DFT results

compound & system & method & remark & isotropic ¹⁷O hyperfine coupling a [MHz] & axial ¹⁷O hyperfine coupling b (A∥ = a + 2b) [MHz] & quadrupole coupling eQVzz/h of ¹⁷O [MHz] & net spin on the atom (in its Voronoi cell) [electrons] \\
\hline
baddeleyite (zirconia) & F on the O site complexed with Ga on the Zr site, charge +1, spin 1/2, on the O site with 3 Zr at a mean 2.09 Å, about C1 symmetry, nucleus: O with 3 Zr at 2.03 to 2.18 Å, 2.91 Å from the atom with the most spin & DD-PBE0 on HSE06 geometries & a lower, rearranged state exists & -4.17 & -4.93 & -1.00 & 0.027 \\
β-gallium oxide & Cl on the O site complexed with Mg on the Ga site, charge +1, spin 1/2, on the O site with 3 Ga at a mean 1.91 Å and the Ga site with 6 O at a mean 2.00 Å, about C1 symmetry, nucleus: O with 2 Ga at 1.92 to 2.09 Å and 1 Mg at 2.17 Å, with the most spin & DD-PBE0 on HSE06 geometries & - & -53.8 & -131 & -14.2 & 0.887 \\